DFT results

- CoO2Pt [#166], -1.5% biaxial strain in the (10-10) plane: r2SCAN (remark: without LO-TO splitting) highest-frequency Γ mode without LO–TO splitting 771 cm-1 [experiment: unstrained CoO2Pt (delafossite, R-3m): highest zone-centre phonon = 728 cm⁻¹ (A1g, highest of Raman-active modes only, Raman scattering)]
- GeMg2Rh4Zr [#123]: HSE06 (remark: without LO-TO splitting) highest-frequency Γ mode without LO–TO splitting 356 cm-1
- anti-Ruddlesden-Popper Sr4Sb2O [I4/mmm]: MACE-MPA-0 (machine-learned potential) (remark: without LO-TO splitting) highest-frequency Γ mode without LO–TO splitting 258 cm-1
- Heusler Fe2SnTi: PBEsol (remark: without LO-TO splitting) highest-frequency Γ mode without LO–TO splitting 272 cm-1
- GdGaAl3 [I4mm]: PBEsol (remark: without LO-TO splitting) highest-frequency Γ mode without LO–TO splitting 372 cm-1
- Li2HfCl6 [R-3], -2% uniaxial strain along [11-20]: HSE06+D3 (remark: without LO-TO splitting) highest-frequency Γ mode without LO–TO splitting 338 cm-1
- LaNaO6Sn2 [#146]: SevenNet-l3i5 (machine-learned potential) (remark: without LO-TO splitting) highest-frequency Γ mode without LO–TO splitting 693 cm-1
- Hf3TiP4 [P3m1], at 2.5 GPa: r2SCAN (remark: without LO-TO splitting) highest-frequency Γ mode without LO–TO splitting 399 cm-1
- C3Nb2TaTi [#160]: MACE-MPA-0 (machine-learned potential) (remark: without LO-TO splitting) highest-frequency Γ mode without LO–TO splitting 637 cm-1
- InGa5Al2As8 [R3m]: r2SCAN (remark: without LO-TO splitting) highest-frequency Γ mode without LO–TO splitting 381 cm-1
- HfRu2B2 [I4/mmm]: PBEsol (remark: without LO-TO splitting) highest-frequency Γ mode without LO–TO splitting 549 cm-1
- BeSeTe4Zn4 [#44], +1.5% biaxial strain in the (001) plane, other dimensions held: PBEsol (remark: without LO-TO splitting) highest-frequency Γ mode without LO–TO splitting 432 cm-1
- As4Ga3In2Sb [#160]: PET-OMat-S+D3(BJ) (machine-learned potential) (remark: without LO-TO splitting) highest-frequency Γ mode without LO–TO splitting 255 cm-1
- Mo3NiRh2 [#187]: SevenNet-0 (machine-learned potential) (remark: without LO-TO splitting) highest-frequency Γ mode without LO–TO splitting 251 cm-1
- GeSi4Sn3 [#3], +2.4% uniaxial strain along [001], other dimensions held: PET-MAD-S 1.6 (machine-learned potential) (remark: without LO-TO splitting) highest-frequency Γ mode without LO–TO splitting 409 cm-1
- Co2IrNb [#123], -1.6% biaxial strain in the (110) plane: HSEsol (remark: without LO-TO splitting) highest-frequency Γ mode without LO–TO splitting 287 cm-1